amorphous In-Zn-O with In:Zn = 1:5, Zn atom (bonded to 3 O and 1 H; to 4 O without the defect; 1.71 Å from the defect) at an O vacancy holding one H (charge +1; as H on metal; the missing O was bonded to 4 Zn; nearest metals Zn at 1.9 Å, Zn at 2.0 Å, Zn at 2.1 Å, Zn at 3.1 Å and Zn at 3.1 Å)
functional: r2SCAN meta-GGA
remark: not checked against measurements; a learned potential made the glass; without the cell's charged background, about 0.2 eV higher per unit of positive charge; with the core hole its sign may differ
initial-state chemical shift of the Zn 1s binding energy from its mean in the defect-free film: 0.67 eV
initial-state chemical shift of the Zn 1s XPS binding energy from the same atom's defect-free value: 0.42 eV

non-crystalline In–Ga–Zn oxide with [In]:[Ga]:[Zn] = 1:3:6, Zn atom (bonded to 4 O; 3.76 Å from the defect) at an O vacancy (charge 0; the missing O was bonded to 1 Ga and 3 Zn; nearest metals Zn at 1.5 Å, Ga at 2.2 Å, Zn at 2.4 Å, Zn at 2.6 Å and Ga at 3.1 Å)
functional: r2SCAN meta-GGA
remark: not checked against measurements; a learned potential made the glass; it may ionize in a larger cell; with the core hole its sign may differ
initial-state chemical shift of the Zn 1s binding energy from its mean in the defect-free film: 0.34 eV
initial-state chemical shift of the Zn 1s XPS binding energy from the same atom's defect-free value: 0.00 eV

low-density amorphous structure of InGaZnO₄ at 5.53 grams per cubic centimetre, Zn atom (bonded to 4 O; 3.23 Å from the defect) at an O vacancy with one H 2.7 Å away (charge -1; as H on metal; the missing O was bonded to 2 In and 1 Zn; the metals nearest to the vacant site are Zn at 1.7 Å, In at 1.7 Å, In at 2.3 Å, Zn at 3.2 Å and In at 3.3 Å)
functional: r2SCAN meta-GGA
remark: not checked against measurements; a learned potential made the glass; metals trap two of the electrons, and in HSE06 such forms are almost never as stable as charge +1; without the cell's charged background, about 0.2 eV higher per unit of positive charge; with the core hole its sign may differ
initial-state chemical shift of the Zn 1s binding energy from its mean in the defect-free film: 0.01 eV
initial-state chemical shift of the Zn 1s XPS binding energy from the same atom's defect-free value: -0.12 eV

non-crystalline In–Ga–Zn oxide with [In]:[Ga]:[Zn] = 1:1:4, Zn atom (neighbours O at 1.94, 2.00 and 2.01 Å; H at 1.57 Å; nearest metal Zn at 2.85 Å; 1.57 Å from the defect) at an O vacancy with one H 3.6 Å away (charge -1; as H on metal; the missing O was bonded to 2 In and 2 Zn; the metals nearest to the vacant site are In at 1.8 Å, In at 2.1 Å, Zn at 2.3 Å, Zn at 2.4 Å and In at 3.5 Å)
functional: r2SCAN meta-GGA
remark: not checked against measurements; a learned potential made the glass; it may ionize in a larger cell; metals trap two of the electrons, and in HSE06 such forms are almost never as stable as charge +1; without the cell's charged background, about 0.2 eV higher per unit of positive charge; with the core hole its sign may differ
initial-state chemical shift of the Zn 1s binding energy from its mean in the defect-free film: 0.48 eV
initial-state chemical shift of the Zn 1s XPS binding energy from the same atom's defect-free value: 0.31 eV

non-crystalline In–Ga–Zn oxide with [In]:[Ga]:[Zn] = 5:1:6, Zn atom (bonded to 4 O; 2.07 Å from the defect) at an O vacancy (charge +2; the missing O was bonded to 4 Zn; nearest metals Zn at 2.0 Å, Zn at 2.1 Å, Zn at 2.1 Å, Zn at 2.3 Å and Ga at 3.3 Å)
functional: r2SCAN meta-GGA
remark: not checked against measurements; a learned potential made the glass; without the cell's charged background, about 0.2 eV higher per unit of positive charge; with the core hole its sign may differ
initial-state chemical shift of the Zn 1s binding energy from its mean in the defect-free film: 0.69 eV
initial-state chemical shift of the Zn 1s XPS binding energy from the same atom's defect-free value: 0.27 eV

amorphous Ga-Zn oxide (Ga:Zn = 5:1), Zn atom (bonded to 4 O; 3.79 Å from the defect) at an O vacancy (charge +2; the missing O was bonded to 2 Ga and 1 Zn; nearest metals Ga at 1.6 Å, Ga at 2.4 Å, Zn at 2.8 Å, Ga at 3.4 Å and Ga at 3.6 Å)
functional: r2SCAN meta-GGA
remark: not checked against measurements; a learned potential made the glass; without the cell's charged background, about 0.2 eV higher per unit of positive charge; with the core hole its sign may differ
initial-state chemical shift of the Zn 1s binding energy from its mean in the defect-free film: -0.18 eV
initial-state chemical shift of the Zn 1s XPS binding energy from the same atom's defect-free value: 0.29 eV

amorphous Ga-Zn-O with Ga:Zn = 1:1, Zn atom (bonded to 4 O; 3.71 Å from the defect) at an O vacancy (charge +2; the missing O was bonded to 2 Ga and 1 Zn; nearest metals Ga at 3.0 Å, Zn at 3.0 Å, Ga at 3.0 Å, Ga at 3.0 Å and Ga at 3.7 Å)
functional: r2SCAN meta-GGA
remark: not checked against measurements; a learned potential made the glass; includes a lasting rearrangement of the glass; without the cell's charged background, about 0.2 eV higher per unit of positive charge; with the core hole its sign may differ
initial-state chemical shift of the Zn 1s binding energy from its mean in the defect-free film: 0.02 eV
initial-state chemical shift of the Zn 1s XPS binding energy from the same atom's defect-free value: 0.28 eV

amorphous Ga-Zn-O with Ga:Zn = 1:2, Zn atom (with a share of the trapped electrons; neighbours O at 1.93, 1.98 and 1.99 Å; nearest metal Ga at 2.47 Å; 1.51 Å from the defect) at an O vacancy (charge 0; the missing O was bonded to 1 Ga and 2 Zn; nearest metals Ga at 1.5 Å, Zn at 1.5 Å, Zn at 2.1 Å, Ga at 3.2 Å and Zn at 3.4 Å)
functional: r2SCAN meta-GGA
remark: not checked against measurements; a learned potential made the glass; with the core hole its sign may differ
initial-state chemical shift of the Zn 1s binding energy from its mean in the defect-free film: 0.81 eV
initial-state chemical shift of the Zn 1s XPS binding energy from the same atom's defect-free value: 1.10 eV

non-crystalline In–Ga–Zn oxide with [In]:[Ga]:[Zn] = 1:3:2, Zn atom (bonded to 4 O; 3.52 Å from the defect) at an O vacancy holding one H (charge +1; as H on metal; the missing O was bonded to 2 In and 1 Ga; nearest metals In at 1.9 Å, In at 2.1 Å, Ga at 2.8 Å, Zn at 3.3 Å and Ga at 3.4 Å)
functional: r2SCAN meta-GGA
remark: not checked against measurements; a learned potential made the glass; without the cell's charged background, about 0.2 eV higher per unit of positive charge; with the core hole its sign may differ
initial-state chemical shift of the Zn 1s binding energy from its mean in the defect-free film: -0.20 eV
initial-state chemical shift of the Zn 1s XPS binding energy from the same atom's defect-free value: 0.05 eV

amorphous In-Zn-O with In:Zn = 1:2, Zn atom (bonded to 4 O; 3.55 Å from the defect) at an O vacancy holding one H (charge -1; as H on metal; the missing O was bonded to 2 In and 2 Zn; nearest metals In at 1.9 Å, Zn at 2.1 Å, Zn at 2.1 Å, In at 2.2 Å and Zn at 3.5 Å)
functional: r2SCAN meta-GGA
remark: not checked against measurements; a learned potential made the glass; it may ionize in a larger cell; metals trap two of the electrons, and in HSE06 such forms are almost never as stable as charge +1; without the cell's charged background, about 0.2 eV higher per unit of positive charge; with the core hole its sign may differ
initial-state chemical shift of the Zn 1s binding energy from its mean in the defect-free film: -0.23 eV
initial-state chemical shift of the Zn 1s XPS binding energy from the same atom's defect-free value: 0.02 eV

non-crystalline In–Ga–Zn oxide with [In]:[Ga]:[Zn] = 3:1:2, Zn atom (bonded to 4 O; 3.93 Å from the defect) at an O vacancy holding one H (charge -1; as H on metal; the missing O was bonded to 3 In and 1 Ga; nearest metals In at 2.0 Å, Ga at 2.1 Å, In at 2.2 Å, In at 2.2 Å and Zn at 3.3 Å)
functional: r2SCAN meta-GGA
remark: not checked against measurements; a learned potential made the glass; it may ionize in a larger cell; metals trap two of the electrons, and in HSE06 such forms are almost never as stable as charge +1; without the cell's charged background, about 0.2 eV higher per unit of positive charge; with the core hole its sign may differ
initial-state chemical shift of the Zn 1s binding energy from its mean in the defect-free film: -0.26 eV
initial-state chemical shift of the Zn 1s XPS binding energy from the same atom's defect-free value: 0.05 eV

non-crystalline In–Ga–Zn oxide with [In]:[Ga]:[Zn] = 1:2:1, Zn atom (neighbours O at 1.94, 1.96 and 2.05 Å; H at 1.66 Å; nearest metal Ga at 2.91 Å; 1.66 Å from the defect) at an O vacancy holding one H (charge +1; as H on metal; the missing O was bonded to 1 In and 2 Zn; nearest metals Zn at 1.9 Å, In at 1.9 Å, Zn at 1.9 Å, Ga at 3.5 Å and Ga at 3.7 Å)
functional: r2SCAN meta-GGA
remark: not checked against measurements; a learned potential made the glass; includes a lasting rearrangement of the glass; without the cell's charged background, about 0.2 eV higher per unit of positive charge; with the core hole its sign may differ
initial-state chemical shift of the Zn 1s binding energy from its mean in the defect-free film: 0.79 eV
initial-state chemical shift of the Zn 1s XPS binding energy from the same atom's defect-free value: 0.79 eV

amorphous In-Ga-Zn oxide (In:Ga:Zn = 3:1:1), Zn atom (with a share of the trapped electrons; neighbours O at 1.98, 1.99 and 2.04 Å; nearest metal In at 2.57 Å; 1.54 Å from the defect) at an O vacancy (charge 0; the missing O was bonded to 2 In and 2 Zn; nearest metals Zn at 1.5 Å, In at 1.9 Å, In at 2.3 Å, Zn at 2.3 Å and Zn at 3.5 Å)
functional: r2SCAN meta-GGA
remark: not checked against measurements; a learned potential made the glass; it may ionize in a larger cell; with the core hole its sign may differ
initial-state chemical shift of the Zn 1s binding energy from its mean in the defect-free film: 0.80 eV
initial-state chemical shift of the Zn 1s XPS binding energy from the same atom's defect-free value: 0.57 eV

amorphous Ga-Zn-O with Ga:Zn = 1:5, Zn atom (bonded to 5 O; 2.86 Å from the defect) at interstitial H (charge +1; as a hydroxyl; nearest metals Ga at 2.5 Å, Zn at 2.6 Å, Zn at 2.9 Å, Zn at 2.9 Å and Zn at 3.0 Å)
functional: r2SCAN meta-GGA
remark: not checked against measurements; a learned potential made the glass; without the cell's charged background, about 0.2 eV higher per unit of positive charge; with the core hole its sign may differ
initial-state chemical shift of the Zn 1s binding energy from its mean in the defect-free film: 0.44 eV
initial-state chemical shift of the Zn 1s XPS binding energy from the same atom's defect-free value: 0.27 eV

amorphous In-Zn oxide (In:Zn = 2:1), Zn atom (bonded to 4 O; 2.08 Å from the defect) at an O vacancy (charge 0; the missing O was bonded to 2 In and 1 Zn; nearest metals In at 1.5 Å, In at 1.9 Å, Zn at 2.1 Å, Zn at 3.6 Å and In at 3.6 Å)
functional: r2SCAN meta-GGA
remark: not checked against measurements; a learned potential made the glass; includes a lasting rearrangement of the glass; with the core hole its sign may differ
initial-state chemical shift of the Zn 1s binding energy from its mean in the defect-free film: -0.04 eV
initial-state chemical shift of the Zn 1s XPS binding energy from the same atom's defect-free value: -0.10 eV

amorphous Ga-Zn-O with Ga:Zn = 2:1, Zn atom (neighbours O at 1.94, 1.94, 1.99 and 2.03 Å; nearest metal Ga at 2.93 Å), defect-free, quenched sample 3
functional: r2SCAN meta-GGA
remark: not checked against measurements; a learned potential made the glass
initial-state chemical shift of the Zn 1s binding energy from its mean in the defect-free film: -0.24 eV

amorphous In-Zn oxide (In:Zn = 1:1), Zn atom (bonded to 4 O; 3.15 Å from the defect) at interstitial H (charge -1; as H on metal; nearest metals In at 1.8 Å, Zn at 2.6 Å, In at 3.1 Å, Zn at 3.1 Å and Zn at 3.1 Å)
functional: r2SCAN meta-GGA
remark: not checked against measurements; a learned potential made the glass; usually not the lowest form at this charge; without the cell's charged background, about 0.2 eV higher per unit of positive charge; with the core hole its sign may differ
initial-state chemical shift of the Zn 1s binding energy from its mean in the defect-free film: -0.16 eV
initial-state chemical shift of the Zn 1s XPS binding energy from the same atom's defect-free value: 0.07 eV

non-crystalline In–Ga–Zn oxide with [In]:[Ga]:[Zn] = 1:1:2, Zn atom (neighbours O at 1.93, 1.94 and 2.18 Å; H at 1.61 Å; nearest metal Ga at 2.93 Å; 1.61 Å from the defect) at two interstitial H from a split H2 (charge 0; as one H on metal and a hydroxyl; the metals nearest to either H are Zn at 1.6 Å, Zn at 2.5 Å, In at 2.6 Å, In at 2.6 Å and In at 2.8 Å)
functional: r2SCAN meta-GGA
remark: not checked against measurements; a learned potential made the glass; with the core hole its sign may differ
initial-state chemical shift of the Zn 1s binding energy from its mean in the defect-free film: 0.06 eV
initial-state chemical shift of the Zn 1s XPS binding energy from the same atom's defect-free value: -0.65 eV

amorphous In-Ga-Zn oxide (In:Ga:Zn = 5:1:3), Zn atom (neighbours O at 1.87, 1.94, 2.05 and 2.14 Å; nearest metal Zn at 2.78 Å; 2.74 Å from the defect) at an O vacancy (charge +2; the missing O was bonded to 2 In and 2 Zn; nearest metals In at 2.3 Å, In at 2.5 Å, Zn at 2.5 Å, Zn at 2.7 Å and Zn at 2.8 Å)
functional: r2SCAN meta-GGA
remark: not checked against measurements; a learned potential made the glass; includes a lasting rearrangement of the glass; without the cell's charged background, about 0.2 eV higher per unit of positive charge; with the core hole its sign may differ
initial-state chemical shift of the Zn 1s binding energy from its mean in the defect-free film: 0.45 eV
initial-state chemical shift of the Zn 1s XPS binding energy from the same atom's defect-free value: 0.57 eV

non-crystalline In–Ga–Zn oxide with [In]:[Ga]:[Zn] = 1:4:1, Zn atom (bonded to 4 O; 3.65 Å from the defect) at an O vacancy with one H 3.1 Å away (charge -1; as H on metal; the missing O was bonded to 3 Ga; the metals nearest to the vacant site are Ga at 1.6 Å, Ga at 2.3 Å, Ga at 2.6 Å, Ga at 3.0 Å and Zn at 3.2 Å)
functional: r2SCAN meta-GGA
remark: not checked against measurements; a learned potential made the glass; it may ionize in a larger cell; metals trap two of the electrons, and in HSE06 such forms are almost never as stable as charge +1; includes a lasting rearrangement of the glass; without the cell's charged background, about 0.2 eV higher per unit of positive charge; with the core hole its sign may differ
initial-state chemical shift of the Zn 1s binding energy from its mean in the defect-free film: 0.12 eV
initial-state chemical shift of the Zn 1s XPS binding energy from the same atom's defect-free value: -0.06 eV

amorphous In-Zn-O with In:Zn = 1:3, Zn atom (bonded to 3 O; to 4 O without the defect; 1.53 Å from the defect) at an O vacancy (charge 0; the missing O was bonded to 1 In and 3 Zn; nearest metals Zn at 1.5 Å, Zn at 1.5 Å, In at 2.1 Å, Zn at 2.5 Å and Zn at 3.0 Å)
functional: r2SCAN meta-GGA
remark: not checked against measurements; a learned potential made the glass; it may ionize in a larger cell; with the core hole its sign may differ
initial-state chemical shift of the Zn 1s binding energy from its mean in the defect-free film: 0.61 eV
initial-state chemical shift of the Zn 1s XPS binding energy from the same atom's defect-free value: 0.88 eV

non-crystalline In–Ga–Zn oxide with [In]:[Ga]:[Zn] = 2:1:3, Zn atom (bonded to 4 O; 2.57 Å from the defect) at an O vacancy holding two H (charge +2; as one H on metal and a hydroxyl; the missing O was bonded to 2 In and 2 Zn; nearest metals In at 2.1 Å, In at 2.2 Å, Zn at 2.6 Å, Zn at 3.1 Å and Zn at 3.2 Å)
functional: r2SCAN meta-GGA
remark: not checked against measurements; a learned potential made the glass; without the cell's charged background, about 0.2 eV higher per unit of positive charge; with the core hole its sign may differ
initial-state chemical shift of the Zn 1s binding energy from its mean in the defect-free film: 0.66 eV
initial-state chemical shift of the Zn 1s XPS binding energy from the same atom's defect-free value: 0.44 eV